zinc-blende GaAs [F-43m], Ba on Ga's site, charge -1, Ba relaxed off the site by DFT-r2SCAN (remark: rough, as an atom is too loosely held to be harmonic) => smallest eigenvalue of the on-site force-constant matrix of Ba 4.4 eV/Å², Ba self-force constant in the principal direction of intermediate stiffness 4.4 eV/Å², on-site IFC of Ba (stiffest axis) 10.8 eV/Å²